MgZnBi₄O₁₂ (Pm) / HSE03 (remark: doubtful: it includes the strain energy of another functional's geometry) / energy of mixing from MgBi2O6 and ZnBi2O6 in the Pmn21 structure -0.118 meV/atom